NbSi2 (P6222), interstitial Ni by r²SCAN -> Ni Bader charge -2.09 e, atomic magnetic moment of nickel 0 μB, defect relaxation volume 15.4 Å3, closest Ni-Si contact 2.08 Å, closest Ni-Nb contact 2.67 Å